Calculated properties

We ran r2SCAN+rVV10 on Pt/ML-WSe2 (single adatom) at 3% biaxial tension and found that its d_min(adatom–Se) at the lowest-energy adsorption site is 2.41 Å, its vertical adatom height in the most favourable adsorption site, referenced to the clean surface's outermost atom is 1.17 Å, its Bader charge at the most stable site is -0.17 e and its absolute Hirshfeld spin moment of the adatom at its most stable site is 0.00 μB.